DFT (PBEsol) predicts that wurtzite Al0.67Sc0.33N with Hf on 2.08% of the cation sites and C on 2.08% of the anion sites (stress-free, one quasi-random Al31Sc16HfCN47 cell) (remark: the same calculation in r2SCAN+rVV10 missed its lab check) has a thickness-extensional coupling factor squared, k_t² of 27.8 %. DFT (LDA) predicts that wurtzite-structure Al₀.₇₅Sc₀.₂₅N with 8.33% of its cation sites occupied by Ga ((0001) film, -1% epitaxial strain, one Al₃₂Sc₁₂Ga₄N₄₈ SQS supercell) (remark: the same calculation in r2SCAN+rVV10 missed its lab check) has a thickness-extensional coupling factor squared, k_t² of 12.4 %. DFT (PBEsol) gives wurtzite Al0.75Sc0.25N with Y on 8.33% of the cation sites ((0001) film at -3% biaxial strain, one quasi-random Al32Sc12Y4N48 cell) (remark: the same calculation in r2SCAN+rVV10 missed its lab check) a thickness-extensional coupling factor squared, k_t² of 9.0 %. DFT (r2SCAN) predicts that wurtzite GaN with Ca on 16.7% of the cation sites and Ti on 16.7% of the cation sites ((0001) film at -2% biaxial strain, one quasi-random Ga32Ca8Ti8N48 cell) (remark: not checked against measurements) has a thickness-extensional coupling factor squared, k_t² of 1.3 %.